- melilite-type Ba₂MgSi₂O₇: r2SCAN meta-GGA hole mass (harmonic mean over directions) 5.461 m_e
- BaSiSe₃ (C2/m): r2SCAN meta-GGA (remark: doubtful) hole mass (harmonic mean over directions) 1.115 m_e
- Mg4SiGeO8 (F-43m): DFT (PBEsol) hole mass (harmonic mean over directions) 2.128 m_e, shear modulus (Hill average) 107.3 GPa, Young's modulus (Hill average) 267.0 GPa, energy of mixing from Mg2SiO4 and Mg2GeO4 in the Fd-3m structure 4.406 meV/atom, Poisson's ratio (Hill average) 0.244, longitudinal speed of sound in a polycrystal 8.948 km/s
- Mo₃WOs₂Te₈ (P1): HSE06 hybrid DFT hole mass (harmonic mean over directions) 0.465 m_e, energy of mixing from Mo2OsTe4 and W2OsTe4 in the P-1 structure -1.921 meV/atom
- TlNbOBr₄ (C2): r2SCAN+rVV10 hole mass (harmonic mean over directions) 0.596 m_e
- Sn₂PbTeO₄Br₂ (Amm2): DFT (PBEsol) hole mass (harmonic mean over directions) 1.118 m_e, shear modulus (Hill average) 25.88 GPa, Young's modulus (Hill average) 66.32 GPa, highest zone-centre vibration of the computed cell 549.8 cm⁻¹, Poisson's ratio (Hill average) 0.281, longitudinal speed of sound in a polycrystal 3.512 km/s
- Cs₂BaCdHgS₄ (Cm): r2SCAN meta-GGA (remark: doubtful) hole mass (harmonic mean over directions) 1.639 m_e
- Zn₄SiGe₃O₁₂ (Cm): r2SCAN meta-GGA (remark: doubtful) hole mass (harmonic mean over directions) 2.073 m_e
- MgMn₂O₈ (P-3m1), 2D sheet, number of layers: 2: LDA+U (remark: doubtful) hole mass (harmonic mean over directions) 2.146 m_e
- Fe₂Sb₂SeS (P-1): MS-PBEl (remark: doubtful) hole mass (harmonic mean over directions) 1.181 m_e
- SrLaBiZrO₆ (R3): DFT (PBEsol) (remark: doubtful: two programs disagree under PBEsol) hole mass (harmonic mean over directions) 2.142 m_e, shear modulus (Hill average) 38.64 GPa, Young's modulus (Hill average) 101.6 GPa, Poisson's ratio (Hill average) 0.315, longitudinal speed of sound in a polycrystal 4.658 km/s, transverse speed of sound in a polycrystal 2.419 km/s
- Ir3RhP8 (P1): DFT (PBEsol) hole mass (harmonic mean over directions) 0.332 m_e, median energy of the optical transitions 3.907 eV, energy of mixing from RhP2 and IrP2 in the P21/c structure -0.491 meV/atom
- LaGd2Al3F18 (Immm): DFT (PBEsol) (remark: doubtful) hole mass (harmonic mean over directions) 5.819 m_e
- ScSbSe₂S (Pm): rVV10 hole mass (harmonic mean over directions) 0.567 m_e, shear modulus (Hill average) 16.02 GPa, Young's modulus (Hill average) 41.71 GPa, highest zone-centre vibration of the computed cell 273.0 cm⁻¹, energy of mixing from ScSbSe3 and ScSbS3 in the P21/m structure 5.985 meV/atom, Poisson's ratio (Hill average) 0.302
- PbSbO₂I (P2₁/m): PBEsol+D3(BJ) hole mass (harmonic mean over directions) 1.140 m_e
- Ca₂BiF (P2₁/c): r2SCAN meta-GGA hole mass (harmonic mean over directions) 0.333 m_e
- Cs4H2FBr (Pmmm): DFT-LDA (remark: doubtful) hole mass (harmonic mean over directions) 0.654 m_e
- CaSn₂Te₃ (Immm): r2SCAN+SOC hole mass (harmonic mean over directions) 0.113 m_e
- Sc₅GaN₆ (C2/m): r2SCAN meta-GGA hole mass (harmonic mean over directions) 0.409 m_e
- ScTaO4 (I41/a): DFT (PBEsol) hole mass (harmonic mean over directions) 1.591 m_e, highest zone-centre vibration of the computed cell 790.9 cm⁻¹
- ZrSnS₄ (Pmn2₁): HLE17 hole mass (harmonic mean over directions) 0.867 m_e
- Mg₂VI₆ (P-31m), 2D sheet, number of layers: 2: r2SCAN+D3(BJ) (remark: doubtful) hole mass (harmonic mean over directions) 2.480 m_e
- Bi₂STeI₂ (Pm), 2D sheet, 1-layer-thick film: rVV10 hole mass (harmonic mean over directions) 0.732 m_e
- BaCaCdSb₂ (Cmc2₁): DFT (PBEsol) (remark: doubtful: the gap is so narrow that the bands may be inverted) hole mass (harmonic mean over directions) 0.184 m_e
- scheelite-type YAsO₄ (I4₁/a): r2SCAN meta-GGA (remark: doubtful) hole mass (harmonic mean over directions) 1.947 m_e
- GeO (Pca21), sheet, 2 layers: r2SCAN+rVV10 hole mass (harmonic mean over directions) 3.095 m_e
- SrS3 (P-421m): r2SCAN meta-GGA hole mass (harmonic mean over directions) 1.312 m_e
- Ba₂Sr₄N₃H₃ (C2/m): TM (remark: doubtful) hole mass (harmonic mean over directions) 1.928 m_e
- Ac₄Cu₂Ag₂O₄SeS₃ (Fmm2): TASK hole mass (harmonic mean over directions) 0.865 m_e
- MgWO₄ (C2/c), 2D sheet, number of layers: 2: rev-vdW-DF2 hole mass (harmonic mean over directions) 1.050 m_e
- W₂S₃Te (P2/m): r2SCAN+D3(BJ) hole mass (harmonic mean over directions) 0.795 m_e
- BiSbS2I2 (Pmn21), sheet, 2 layers: rev-vdW-DF2 (remark: doubtful) hole mass (harmonic mean over directions) 1.355 m_e